Simulation summary

monoclinic Ba$_{2}$Bi$_{2}$S$_{5}$ (100) surface in C2/m, film 11.8 angstroms in thickness by LDA → VBM depth below vacuum 4.05 eV
trigonal PbSn$_{2}$S$_{3}$ (11$\bar{2}$0) surface in P$\bar{3}$m1, film 8.2 angstroms in thickness by HSE06 → VBM depth below vacuum 4.73 eV
monoclinic Sn$_{2}$S$_{3}$Te in C2/m, two-dimensional (2D) nanosheet, 2-layer slab by HSE06+D3 → electron affinity χ 5.08 eV
monoclinic Mo$_{4}$S$_{3}$Se$_{2}$Te$_{3}$ in Pm, neutral O interstitial defect (O$_\text{i}$), 24-site supercell, all Δμ = 0 relative to the elemental phases by HSE06 (remark: doubtful: it includes the strain energy of another functional's geometry) → defect formation energy 0.89 eV
tetragonal BaAg$_{3}$In (100) surface in I4mm, film 10.0 angstroms in thickness by MS-PBEl → WF 3.25 eV
monoclinic Ca$_{2}$Pd$_{2}$Au$_{3}$ (110) surface in C2/m, film 12.0 angstroms in thickness by HSE06 → near-Fermi-level density of states (DOS, window half-width ≈ 0.2 eV) 0.259 states/eV per atom
monoclinic SrH$_{4}$O$_{2}$I$_{2}$ in C2/m by HSE06 → lattice parameter a 10.80 Å, b 9.921 Å, c lattice constant 4.837 Å
monoclinic In$_{3}$Ga$_{2}$P$_{2}$Sb$_{3}$ in C2, Si incorporated on the Ga sublattice (Si$_\text{Ga}$), on 1 of 6 sublattice sites by HSE06 (remark: doubtful: it includes the strain energy of another functional's geometry) → substitution energy 1.77 eV